Simulation summary

## clean RuAl(110) surface, surface Ru atom (bonded to 6 Al and 4 Ru, and to C and Al of the adsorbate; 0.2 Å above the adsorbate-free surface's top heavy atom) beside intact adsorbed AlMe2(OiPr), coverage 1.00 per nm²
r2SCAN+rVV10 results
remark: at best metastable, as a reacted form is lower
shortest Ru–Al bond length: 2.53 Å
longest Ru–Al bond: 2.71 Å
minimum Ru–Ru bond length: 2.92 Å
maximum bond distance r_max(Ru–Ru): 3.11 Å
length of the Ru-C bond to the adsorbed species: 2.29 Å
length of the Ru-Al bond to the adsorbed species: 2.49 Å